First-principles data

HfZr₂Au₂NiAl₃ (Amm2); r²SCAN+rVV10; computed band gap 0.00 eV
fluorite calcium fluoride; vdW-DF3-opt2; computed band gap 7.07 eV [measured: band gap = 12.0 eV (298 K)]
Nb₁₃Rh₃ intermetallic (Amm2), silver dopant on a rhodium site (next to 12 Nb and 2 Rh), 1 in every 6 substituted; HSE06; substitution energy 2.05 eV
Ta₅Pd intermetallic (P4/mmm), (110) surface, 4.6 Å thick; PET-OMAD-S (machine-learned potential); surface energy 2.43 J/m²